DFT results

With HSE06, we obtain for monoclinic Sc4W2Si3C3 (C2/c) a calculated band gap of 0.00 eV.
Calculations on hexagonal SrCaGa2Sn2 (P6_3/mmc) with r²SCAN yield a N(EF) including spin-orbit coupling of 0.09 per eV per atom.
Calculations on tetragonal CaMgP (I4/mmm) with r²SCAN yield a B/G of 1.23, a longitudinal sound velocity of 7.07 km s⁻¹, a sound velocity vT (shear mode) of 4.41 km s⁻¹, an average elastic wave velocity vm of 4.86 km s⁻¹, a characteristic Debye temperature Θ of 523 K and a κL,min of 1.2 W/(m K).
Calculations on tetragonal Cu2Au4Ga (I4/mmm) with r²SCAN yield a N(EF) including spin-orbit coupling of 0.31 per eV per atom.
With r²SCAN, we obtain for YSc2Au4In (R-3m) a resistivity × MFP, worst axis of 22.8 ×10⁻¹⁶ Ω m².
Calculations on trigonal PbAlTeO6 (P-31c) with r²SCAN yield a bare conduction-electron plasma energy Ep of 2.74 eV, an unscreened plasma energy (minimum over polarisation directions) of 2.43 eV, a ħω of the lowest plasmon of 1.39 eV, an interband threshold energy Eib of 1.74 eV, a width of the transparent region above the plasmon frequency of 0.35 eV and an αs (opaque sample) of 73 %.
With r2SCAN shifted to the HSE06 gap with spin–orbit coupling, we obtain for tetragonal Ac2NTeF (I-4m2) a refractive index in the long-wavelength limit of 2.53, a high-frequency relative permittivity of 6.38, an index of refraction at 589 nm of 2.73, a long-wavelength birefringence of 0.063, a birefringence at 589 nm of 0.121 and an absorption threshold for vertical transitions at α = 1 μm⁻¹ of 2.50 eV.
Calculations on SrLaCoMnO6 (Cm) with r2SCAN+U yield an average volume per atom of 11.5 A^3/atom.
With r2SCAN+rVV10, we obtain for tetragonal CePmO2I2 (P4mm) (remark: 4f levels left out) an energy above the convex hull of 2 meV atom⁻¹, a theoretical density of 6.24 g/cm³ and a net magnetic moment excluding Pm 4f moments of 1 μB per formula unit.
With r2SCAN+U+rVV10, we obtain for trigonal RbCaVBr6 (P312) an average volume per atom of 35.2 A^3/atom.
With r2SCAN+rVV10, we obtain for C4H12N18O4Zn (P21/c) a distance between the nearest oxygen and hydrogen atoms of 0.97 Å, a distance between the nearest nitrogen and hydrogen atoms of 1.05 Å, a N–N nearest-neighbor distance of 1.28 Å, a distance between the nearest carbon and nitrogen atoms of 1.33 Å and a distance between the nearest zinc and nitrogen atoms of 2.08 Å.
With r²SCAN, we obtain for orthorhombic Ca4CuAuN2 (Amm2) a L* value of 71, a color coordinate a* of 5, a b* (CIELAB color) of -3 and a CIE 1976 a,b chroma of 5.